DFT results

With r²SCAN, we obtain for NbWTi2O8 in Pmmm an a-axis lattice constant of 2.917 angstrom, a unit-cell parameter b of 6.634 angstrom and a unit cell dimension c of 6.823 angstrom.

Calculations on a V_Rh^0 center in PdRh2Se4 in No. 141 (28-atom cell, from the pure elements) with OFR2 (remark: doubtful: it includes the strain energy of another functional's geometry) yield an E_f of 2.3 eV.

With PBEsol, we obtain for SnGe3S2Se2 in No. 160 a c44 of 39.88 GPa, a Poisson's ratio (Voigt–Reuss–Hill average) of 0.240, a polycrystalline longitudinal sound velocity of 4.105 km/s, an aggregate shear-wave velocity V_S of 2.400 km/s and a Debye characteristic temperature from elastic data of 284.2 K.

Calculations on Hg substituting for Cd (4-fold site) in Cd2OS in Pnma (1 in 16) with r²SCAN yield a calculated max. energy gap near E_F of 0.467 eV and a calculated HOMO-LUMO gap of 0.467 eV.